Simulation summary

formula; symmetry; system; theory; remark; density of states within about 0.2 eV of the Fermi level [states/eV per atom]
Ni5Ga2Sb(100) surface; I4/mmm; thickness t = 9.3 Å; rMS-RPBEl; doubtful: the average over energy may be far from the value at the Fermi level itself, and can even change the other way; 0.627
HfTaSi; -; (001) surface slab, approximately 7 Å thick, indexed in the ordered unit cell, with Zr on the outermost Hf sites; HSE06; -; 0.556